{"compound": "a-HfO2 with a surface OH coverage of 6.7 per nm²", "system": "reaction MoCl5 → MoCl4* + Cl* at a full inhibitor layer of bis(dimethylamino)dimethylsilane (bound by SiMe2(NMe2)2 + H* → SiC4H12N* + C2H7N; 1.7 per nm²), less one molecule per cell,, 1.19 nm² of surface per supercell", "method": "r2SCAN+rVV10", "remark": "not checked against measurements; in the adsorbed product the ligand only bridges to the surface; one patch of a glass that a learned potential made", "reaction energy (from the separated reactants to the adsorbed products) [eV]": -2.29}